Computed values

Li2PdBr4 (#12) by r²SCAN+rVV10 → modulus of rigidity 13 GPa, Young's modulus (Y) 32 GPa
BaSn2S3 (#11), fluorine interstitial defect (F_i) by the study of a defect (r²SCAN+rVV10, against HSE06's band edges) → ΔHf of the defect at EF = E_VBM + Eg/2 in its most favorable growth limit 1.07 eV, formation energy of the interstitial with the Fermi level at midgap, referenced to the pure element -3.25 eV
Zn5In2S8 (#119) by r²SCAN → modulus of rigidity 29 GPa, Young's modulus (Y) 74 GPa
orthorhombic perovskite HoGaO3 by DD-r²SCANH (remark: 4f levels left out) → calculated bandgap 6.9 eV